Compound & Space group & Case & Method & Remark & Result \\
\hline
As1 Ga4 In4 Sb7 & Pm, no. 6 & - & PBE & - & electronic DOS in a window of about ±0.4 eV centered on the Fermi energy 0.077 states/eV per atom; mixing energy relative to InGaSb$_{2}$ and InGaAs$_{2}$ in the R3m structure 18.16 meV/atom \\
Hf2 Se4 Te2 Zr1 & C2/m, no. 12 & Se-site Sb (SbSe) (next to 2 Hf and 1 Zr), doped with 8.33% antimony & LDA & - & electronic DOS in a window of about ±0.4 eV centered on the Fermi energy 0.296 states/eV per atom \\
Ge3 Si4 Sn1 & P3m1, no. 156 & neutral Si vacancy (VSi) (next to 1 Ge and 3 Si), supercell of 32 atoms & LDA & - & electronic DOS in a window of about ±0.4 eV centered on the Fermi energy 0.167 states/eV per atom \\
Co3 Ni2 Si10 & C2/m, no. 12 & - & r²SCAN & - & electronic DOS in a window of about ±0.4 eV centered on the Fermi energy 0.197 states/eV per atom \\
Co1 Fe1 La2 Si2 & P$\bar{4}$m2, no. 115 & neutral Si on the Fe site (SiFe), supercell of 24 atoms & PBE & - & electronic DOS in a window of about ±0.4 eV centered on the Fermi energy 0.677 states/eV per atom; spin polarization near the Fermi level 4.26 %; total spin moment m$_{s}$ of the cell 0.468 Bohr magnetons; highest spin moment of any atom 0.068 Bohr magnetons \\
Ge2 W1 & I4/mmm, no. 139 & neutral H interstitial (H$_\text{i}$), supercell of 27 atoms & PBEsol & - & electronic DOS in a window of about ±0.4 eV centered on the Fermi energy 0.255 states/eV per atom \\
Ge1 Pb2 Si5 & Cmm2, no. 35 & Pb-site Al (AlPb), doped with 25% aluminum & PBE & - & electronic DOS in a window of about ±0.4 eV centered on the Fermi energy 0.203 states/eV per atom \\
Al2 C3 Hf5 & R$\bar{3}$m, no. 166 & Hf-site Ta (TaHf) (site 1 of 3), doped with 6.67% tantalum & PW91 & - & electronic DOS in a window of about ±0.4 eV centered on the Fermi energy 0.282 states/eV per atom \\
Al1 Ge1 Si2 Ti2 & C2, no. 5 & - & PBEsol & - & electronic DOS in a window of about ±0.4 eV centered on the Fermi energy 0.550 states/eV per atom; mixing energy relative to TiSiGe and TiAlSi in the Fdd2 structure -8.234 meV/atom \\
In4GaSb5 & R3m & Te substituting for Sb (site 1 of 5), 20% Te & LDA & doubtful & electronic DOS in a window of about ±0.4 eV centered on the Fermi energy 0.258 states/eV per atom \\
Cu1 Sb1 Sr1 & P6$_{3}$/mmc, no. 194 & Sb-site Ge (GeSb), substituted fraction x = 1/8 & PBEsol & - & electronic DOS in a window of about ±0.4 eV centered on the Fermi energy 0.177 states/eV per atom \\
Fe1 Mn1 O6 Ti2 & R3, no. 146 & Mn-site Co (CoMn), substituted fraction x = 1/4 & PBEsol & - & electronic DOS in a window of about ±0.4 eV centered on the Fermi energy 0.370 states/eV per atom; total spin moment m$_{s}$ of the cell 0.000 Bohr magnetons; highest spin moment of any atom 3.415 Bohr magnetons \\
B2 ScCu & - & - & PBE & - & electronic DOS in a window of about ±0.4 eV centered on the Fermi energy 0.830 states/eV per atom; G$_{VRH}$ 40.13 GPa; Hill-averaged Young's modulus 104.6 GPa; single-crystal elastic constant C11 129.8 GPa; single-crystal elastic constant C12 68.31 GPa; single-crystal elastic constant C44 47.96 GPa \\
La1 Pd2 Sb2 & P4/nmm, no. 129 & Sb-site Ge (GeSb) (5-fold site), doped with 25% germanium & WC & - & electronic DOS in a window of about ±0.4 eV centered on the Fermi energy 0.475 states/eV per atom \\
ZrTiSi2 & Pmn21 & neutral N interstitial, 32-atom cell & r²SCAN & - & electronic DOS in a window of about ±0.4 eV centered on the Fermi energy 0.346 states/eV per atom \\
C2 Mo1 Si1 & P$\bar{4}$m2, no. 115 & neutral Si on the C site (SiC), supercell of 32 atoms & PBEsol & - & electronic DOS in a window of about ±0.4 eV centered on the Fermi energy 0.460 states/eV per atom \\
C4 Nb1 Si2 Ta1 & P3m1, no. 156 & neutral C vacancy (VC) (next to 3 Si and 1 Ta), supercell of 32 atoms & r²SCAN & - & electronic DOS in a window of about ±0.4 eV centered on the Fermi energy 0.411 states/eV per atom \\
MoB & I41/amd & (110) surface, 6.6 Å film & LDA & - & electronic DOS in a window of about ±0.4 eV centered on the Fermi energy 0.488 states/eV per atom \\
H2 Ti1 Zr1 & Pmmm, no. 47 & - & PBEsol & - & electronic DOS in a window of about ±0.4 eV centered on the Fermi energy 0.609 states/eV per atom \\
Ga7AsSb6 & Cm & - & PBE & doubtful & electronic DOS in a window of about ±0.4 eV centered on the Fermi energy 0.051 states/eV per atom \\
C1 Si3 & P3m1, no. 156 & - & r²SCAN & - & electronic DOS in a window of about ±0.4 eV centered on the Fermi energy 0.168 states/eV per atom \\
Au2 C1 Na4 Se1 & Amm2, no. 38 & Se-site Te (TeSe), substituted fraction x = 1/4 & PBEsol & doubtful & electronic DOS in a window of about ±0.4 eV centered on the Fermi energy 0.059 states/eV per atom \\
Ti2MoIrSi4 & Pm & - & LDA & doubtful: the average over energy may be far from the value at the Fermi level itself, and can even change the other way & electronic DOS in a window of about ±0.4 eV centered on the Fermi energy 0.644 states/eV per atom \\
Mn2 Pt2 Sb1 Sn1 & R3m, no. 160 & Mn-site Cr (CrMn) (site 1 of 2), doped with 25% chromium & PBEsol & - & electronic DOS in a window of about ±0.4 eV centered on the Fermi energy 0.507 states/eV per atom; spin polarization near the Fermi level 35.57 %; total spin moment m$_{s}$ of the cell 13.82 Bohr magnetons; highest spin moment of any atom 3.677 Bohr magnetons \\